Simulation summary

Task: estimate the evGW0@r2SCAN result for SrInS₂Cl (space group C2/m, No. 12) (in the unit cell of SrBiS₂Cl).
Answer: calculated band gap 2.84 eV